Simulation summary

We ran PBEsol on a neutral C vacancy defect in orthorhombic W4TiCN4 in Amm2 (relative to the pure elements, supercell of 50 atoms) and found that its formation energy is 2.5 eV.
We ran PBEsol on a neutral N vacancy in Zr4InGeN2 in P-6m2 (32-atom cell, from the pure elements) and found that its formation energy is 4.5 eV.
When a neutral O interstitial in Nb8AsP7 in P1 (32-atom cell, from the pure elements) is calculated with MACE-MPA-0 (machine-learned potential), the formation energy is -0.5 eV.
We ran LDA on a neutral Te vacancy defect (4-fold site) in monoclinic HgCd2Te3 in C2 (relative to the pure elements, supercell of 24 atoms) (remark: doubtful: it includes the strain energy of another functional's geometry) and found that its formation energy is 1.7 eV.